DFT results

According to r2SCANh, RbHf6(CN2)2F21 (C2/m) has a calculated Eg of 4.72 eV.